Calculated properties

Calculations on the (010) surface of RbSb (P21/c) (7.2 Å film) with WC yield a calculated band gap of 0.30 eV. As measured, bulk RbSb (phase not stated) has a band gap of 0.88 eV.
With r2SCAN, we obtain for an Au2Ni3Sn2(10-11) slab (R-3m) (11.0 Å slab) a work function of 4.64 eV.
Calculations on O substituting for S in Li6S2Se (C2/m) (1/8 substitution) with PBEsol yield a substitution energy of -0.40 eV.
Calculations on a neutral Ba antisite on the As site in Ba2As (Fm-3m) (supercell size: 24 atoms) with r2SCAN yield a mean outward shift of the defect site's first shell of neighbours of 0.335 Å and a largest shift of a host atom of 0.335 Å.
Calculations on a neutral La vacancy in LaPt (Cmcm) (supercell size: 24 atoms) with r2SCAN yield a mean outward shift of the defect site's first shell of neighbours of 0.137 Å and a largest shift of a host atom of 0.308 Å.
With LDA, we obtain for a neutral Zr antisite on the Si site (next to 6 Sc and 3 Zr) in ScZrSi (P-62m) (supercell size: 27 atoms) a density of states within about 0.4 eV of the Fermi level of 0.976 states/eV per atom.
Calculations on a Ca2MnBiO6(010) slab (C2/m) (5.6 Å slab) with r2SCAN (remark: not the ground state) yield a mean distance to the nearest neighbour of 1.968 Å, a distance between the film's outermost nuclei of 4.478 Å and a shortest distance between two atoms of 1.664 Å.
Calculations on F substituting for Cl (site 1 of 2) in Ag2PbSnCl6 (R3) (1/24 substitution) with HSE06 (remark: doubtful: it includes the strain energy of another functional's geometry) yield a substitution energy of -1.53 eV.